Calculated properties

alpha-alumina, O vacancy defect adjacent to a substitutional La impurity at the Al site, charge -1, spin 1/2, about C1 symmetry, nucleus: O with 4 Al at 1.85 to 1.97 Å, 3.62 Å from the atom with the most spin
functional: r²SCAN on HSE06 geometries
remark: in a test radical the isotropic part was over 25% off the all-electron value
isotropic hyperfine interaction with the oxygen-17 nucleus: -48.3 MHz
¹⁷O anisotropic hfi parameter (A∥ − a)/2: -3.83 MHz